DFT results

With DFT-r2SCAN, we obtain for tetragonal AgZn$_{2}$GaS$_{4}$ (I$\bar{4}$) a high-frequency dielectric constant ε$_{∞}$ (r2SCAN) of 5.87.

Calculations on hexagonal NdZnIn (P6$_{3}$/mmc) with DFT-r2SCAN yield an elastic shear modulus of 48 GPa and an elastic modulus (E) of 115 GPa.

With a search for hops corrected in HSE06 (with a learned potential, which alone relaxed some or all structures), we obtain for tetragonal Sr$_{2}$ZnN$_{2}$ (I4/mmm) (ion: Li, by: interstitial, directions: 1) a HSE06-calculated migration energy E$_{m}$ of Li_i along the easiest route of 0.797 eV.

Calculations on Sr23Hf4SnO32 (Cmmm) with DFT-r2SCAN yield a ρ$_{calc}$ of 5.37 g cm⁻³, an energy relative to competing phases of 54 meV/atom and an E$_{coh}$ of 5.78 eV/atom.